{"compound": "Si-site As at the symmetric tilt grain boundary with (112) boundary plane and [1-10] tilt axis in C11b WSi2", "system": "replacing Si at the most compressed boundary site, coverage of one solute atom per 0.82 nm²", "method": "DFT (r2SCAN)", "remark": "not checked against measurements", "bulk-to-segregation-site energy difference for the solute, substitutional in bulk WSi2 as reference (negative = exothermic segregation) [eV]": 0.04}